r2SCAN+rVV10 run on La2SnS5 (Pbam) finished: formation energy = -1.82 eV/atom
hybrid DFT (HSE06) run on Sr4ZrTi3O12 (I4mm) finished: formation energy = -3.29 eV/atom
DFT (r2SCAN) run on MgTaRu₂ (No. 225) finished: formation energy = -0.39 eV/atom
DFT (r2SCAN) run on Er₂Ti₂O₅S₂ (No. 139) finished: formation energy = -3.21 eV/atom
DFT (r2SCAN) run on kotoite-type Mg₃(BO₃)₂ finished: formation energy = -2.88 eV/atom
DFT (r2SCAN) run on PuNiIn5 (P4/mmm) finished: formation energy = -0.36 eV/atom
DFT (r2SCAN) run on HgTl₅Te₂ (No. 140) finished: formation energy = -0.24 eV/atom
DFT (PBEsol) run on Zr₂CS MAX phase finished: formation energy = -1.49 eV/atom
DFT (r2SCAN) run on LuFe4Al8 (I4/mmm) finished: formation energy = -0.38 eV/atom
DFT (r2SCAN) run on BaPrBi (No. 139) finished: formation energy = -0.93 eV/atom
r2SCAN+rVV10 run on RbIn₅S₈ (No. 12) finished: formation energy = -0.91 eV/atom
HSEsol run on CsErSiS₄ (No. 19) finished: formation energy = -1.62 eV/atom
DFT (r2SCAN) run on orthorhombic CaVO3 (Pnma) finished: formation energy = -3.02 eV/atom
r2SCAN+rVV10 run on Na₂Sr₆Ir (No. 225) finished: formation energy = -0.09 eV/atom
DFT (r2SCAN) run on Rb5O2F (Cmcm) finished: formation energy = -1.46 eV/atom
DFT (r2SCAN) run on V2SnC MAX phase (P63/mmc) finished: formation energy = -0.37 eV/atom